DFT results

Q: What does PBEsol give for Co3NiPtCu3Al8 (Pmm2)?
A: The mean distance from Ni to its 14 nearest neighbours is 2.694 Å.